Calculated properties

When a Mg_Al-N_O pair in theta-alumina (charge state +1, 3-fold coordinated O site, C1 symmetry) is calculated with RPBE at r2SCAN's lattice, the length of the defect's N-O bond is 1.407 Å. When a Ge_Zr-N_O pair in monoclinic zirconia (charge state +4, 3-fold coordinated O site, C1 symmetry) is calculated with PBEsol at r2SCAN's lattice, the defect bond length d_N-O (shortest) is 1.296 Å.